First-principles data

Formula & Space group & Functional & Result \\
\hline
Ba$_3$GeTe$_5$ & Pnma & HSE06 & computed direct band gap 1.29 eV \\
CrTiVO$_6$ & Pc & r2SCAN+U & formation enthalpy -2.64 eV/atom \\
SrZrTe2 & P63/mmc & r2SCAN+rVV10 & mass density 6.11 g/cc; ΔE vs. competing phases 240 meV per atom; energy of cohesion 4.55 eV/atom; total density of states (TDOS) at E$_F$ 0.23 per eV per atom \\
Ag$_4$SO$_4$ & I$\bar{4}$2m & r2SCAN & net spin moment 0.00 μB/atom \\